| Compound | Symmetry | System | Theory | Remark | Result |
|---|---|---|---|---|---|
| In3AlAs4 | P-43m | Ir on In's site, an ordered alloy, with the pure elements as reservoirs | HSE06 hybrid DFT | a hybrid suits this metal reservoir poorly; not checked against measurements | formation energy ΔE<sub>f</sub> with the Fermi level at the center of the bandgap 2.08 eV; stable charge state q at midgap E<sub>F</sub> 0.00 e; formation energy in the +2 charge state with the Fermi level at the valence band maximum 1.45 eV; formation energy in the +1 charge state with the Fermi level at the valence band maximum 1.60 eV; formation energy in the 0 charge state with the Fermi level at the valence band maximum 2.08 eV; formation energy in the -1 charge state with the Fermi level at the valence band maximum 3.04 eV |
| Sr,Ta-codoped polar orthorhombic Hf<sub>0.5</sub>Zr<sub>0.5</sub>O<sub>2</sub> (Pca2₁) with 3.12% Sr and 6.25% Ta on the cation sites | - | stress-free, one Zr<sub>15</sub>Hf<sub>14</sub>Ta<sub>2</sub>SrO<sub>64</sub> SQS, monodomain, 1 = long axis, 3 = polarization direction with fluorite as the nonpolar reference | r2SCAN meta-GGA | not checked against measurements | piezoelectric coefficient d<sub>33</sub> -1.7 pm/V; piezoelectric coefficient d<sub>31</sub> -4.6 pm/V; piezoelectric coefficient d<sub>32</sub> -2.2 pm/V; piezoelectric coefficient d<sub>15</sub> -3.3 pm/V; piezoelectric coefficient d<sub>24</sub> 8.6 pm/V; d<sub>33,f</sub> with in-plane substrate clamping, along c -3.65 pm/V |
| reaction NiCp(NO)* + H* → Ni(NO)* + CpH* on Al/Ni-terminated NiAl(110) precovered with 10.7 H per nm² | - | simulation cell of 0.94 nm² in the surface plane | harmonic transition-state theory on optB88-vdW//rev-vdW-DF2 | the same calculation in rev-vdW-DF2 missed its lab check on clean surfaces' barriers; the layer rearranges into a higher form than its reference, and a lower one may exist; the path's real top is probably higher; the barrier may be too low, as DFT didn't follow the whole path; a lower path may have been missed; only an estimate, as no saddle converged; may be too fast, as any rise to the separated fragments isn't counted | lg(k<sub>f</sub>/s⁻¹) at 200 °C, site-normalised, unit coverages -7.1; lg(k<sub>f</sub>/s⁻¹) at 300 °C, site-normalised, unit coverages -3.2; lg(k<sub>f</sub>/s⁻¹) at 400 °C, site-normalised, unit coverages -0.4 |
| metathesis reaction HfI<sub>4</sub> + GeH<sub>4</sub> → HfHI<sub>3</sub> + GeH<sub>3</sub>I in the gas phase | - | - | ωB97X-D3(BJ) | - | singlet TS entropy relative to isolated reactants (T = 298 K, p = 1 bar) -144.6 J/(mol K); ΔZPVE from the separated reactants to the singlet TS 6.3 kJ/mol |
| cyclo[C(CH<sub>3</sub>)(NCH<sub>3</sub>)N(CH<sub>3</sub>)SiH]* → cyclo[C(CH<sub>3</sub>)(NCH<sub>3</sub>)N(CH<sub>3</sub>)Si]* + H* on Ni(111) | - | - | harmonic transition-state theory on r2SCAN+rVV10//rev-vdW-DF2 | the same calculation in rev-vdW-DF2 missed its lab check on barriers; no saddle was found on the path | log10 of the rate constant of the forward reaction in s⁻¹ at 200 °C 13.0; log10 of the rate constant of the forward reaction in s⁻¹ at 300 °C 13.1; log10 of the rate constant of the forward reaction in s⁻¹ at 400 °C 13.1 |
| alpha-Al<sub>2</sub>O<sub>3</sub> | R-3c | Ca–Si defect pair (CaAl–SiAl), minimum-energy configuration at every charge state | r2SCAN meta-GGA | not checked against measurements | defect relaxation volume for q = 0 8.6 Å³; slope of the defect formation energy versus biaxial strain in the (001) plane (tensile positive) for charge state 0 -285 meV/%; formation energy change per unit tensile strain under [100] uniaxial stress, defect charge 0 -101 meV/% |
| trigonal Al<sub>3</sub>Ni<sub>2</sub> | P-3m1 | substitutional Rh impurity at the Ni site (RhNi) | PBEsol on r2SCAN geometries | not checked against measurements | heat of solution of rhodium (references: bulk Rh and bulk Ni) -0.41 eV |
| InAs | - | substitutional Ni impurity at the In site (NiIn), uncharged, 3 unpaired e⁻ | r2SCAN + T-matrix and Boltzmann transport | this method missed its lab check; leaves out scattering by the defect's spin or reorientation; the change in the bonds probably reaches beyond the atoms calculated; the host's gap nearly or wholly closes in this functional | critical defect density n<sub>c</sub> for a 10% loss of lattice thermal conductivity (LTC) at room temperature 2.1e+19 cm^-3; critical defect density n<sub>c</sub> for a 50% loss of lattice thermal conductivity (LTC) at room temperature 3.2e+20 cm^-3 |